Simulation summary

We ran Hartree-Fock on Ba2Ca2SiGeS8 (Pm) (remark: doubtful: it includes the strain energy of another functional's geometry) and found that its ΔH_mix relative to BaCaGeS4 (P21/m) and BaCaSiS4 (P21/m) is 0.953 meV atom⁻¹.